Simulation summary

dissociation step N2H4(ad) → 2 NH2(ad) on Ru(0001) initially covered with 2.5 × 10¹⁴ acac per cm², 1.59 nm² cell, acac: acetylacetonate
functional: rev-vdW-DF2
remark: not checked against measurements
reaction energy (each species adsorbed separately): -1.03 eV

CH3O* → CH3* + O* on Mo(321)
functional: r2SCAN+rVV10//rev-vdW-DF2
remark: not checked against measurements
reaction energy (each species adsorbed separately): -1.53 eV